1T-vanadium disulfide [P-3m1, trigonal], isolated sheet, N = 4 layers by rev-vdW-DF2 -> density of states within about 0.2 eV of the Fermi level 0.722 states/eV per atom